{"formula": "CaPdP", "sg": "Pmc2_1, orthorhombic", "xc": "r2SCAN", "volume [Å³ per atom]": 19.8}
{"formula": "CaZnSn2", "sg": "P4/mmm, tetragonal", "xc": "r2SCAN", "volume [Å³ per atom]": 23.9}